First-principles data

Calculations on orthorhombic Cd$_{3}$HgSSe$_{3}$ [Amm2] with LAK (remark: doubtful: it includes the strain energy of another functional's geometry) yield an energy of mixing ΔE$_{mix}$ (reference states: Cd$_{4}$SSe$_{3}$ and Hg$_{4}$SSe$_{3}$, both in space group Amm2) of 7.535 meV atom⁻¹.